We ran PBEsol on Ce2Se2BrCl (P-4m2, #115) (uniaxially strained by +2% along [001], zero transverse strain) and found that its ⟨dNN⟩ is 2.988 Å, its minimum first-shell coordination distance d_min of Se is 2.971 Å and its d_max from Se to its first coordination shell is 3.783 Å. We ran PET-OMAD-S (machine-learned potential) on YAl2N3 (Amm2, #38) and found that its ΔHf is -1.2 eV/atom. We ran PBEsol on Eu3Bi2 (R-3c, #167) and found that its K0 is 24 GPa. We ran LMBJ on BeZn2SSe2 (Imm2) and found that its directionally averaged hole effective mass (harmonic mean) is 0.477 mₑ.